Hf(CO3)2 (space group Pa-3); r²SCAN; cell volume per atom: 13.6 A^3/atom
Hf2PtAl (space group Amm2); r²SCAN; density: 12.81 g cm⁻³; energy of cohesion: 6.27 eV atom⁻¹; density of states at the Fermi energy: 0.782 per eV per atom
K2BaMnFe2O6 (space group I-42d); r²SCAN+U; net spin moment: 0.00 Bohr magnetons per atom
MnPd5As (space group P4/mmm); r²SCAN; cell volume per atom: 15.6 A^3/atom
ScCrTaO7 (space group P21); r²SCAN+rVV10; density: 4.94 g cm⁻³; formation energy with respect to competing phases: 35 meV atom⁻¹; energy of cohesion: 6.39 eV atom⁻¹
Fe2Ga2Ge3 (space group Amm2); r²SCAN; maximum local magnetic moment: 2.88 μ_B; volume magnetization μ0M: 0.49 T; absolute DOS spin polarization at EF: 39 %
BaSrHf2N4 (space group P4mm); r²SCAN; density: 7.66 g cm⁻³; formation energy with respect to competing phases: 10 meV atom⁻¹; energy of cohesion: 6.05 eV atom⁻¹
Y2Ge (space group Ima2); r²SCAN (remark: the magnetic order is undecided); net spin moment: 0.02 Bohr magnetons per atom
Li2Cu2O3 (space group Ama2); r²SCAN; ΔHf: -1.31 eV atom⁻¹
Li2RuWO6 (space group R3); r²SCAN+U; cell volume per atom: 10.0 A^3/atom
CuPtS2 (space group P42/m); r²SCAN+rVV10; ΔHf: -0.33 eV atom⁻¹
PdNbO4 (space group Pc); r²SCAN (remark: the magnetic order is undecided); maximum local magnetic moment: 0.06 μ_B; volume magnetization μ0M: 0.01 T; absolute DOS spin polarization at EF: 25 %; energy gain of the FM state over the most stable alternative spin configuration: 1 meV per magnetic atom